DFT results

With DFT-HSE06, we obtain for a neutral missing Ga atom (site 2 of 2) in GaInSe2 in P3m1 (supercell of 32 atoms) (remark: doubtful) a total spin magnetic moment of the cell of 0.500 μ_B and a highest spin magnetic moment among all atomic sites of 0.043 μ_B.

Calculations on a Fe substitutional on Mn in a sheet of MnS2 (Fe doping level: 25%) with optB86b-vdW+U yield a total spin magnetic moment of the cell of 13.01 μ_B and a highest spin magnetic moment among all atomic sites of 3.833 μ_B.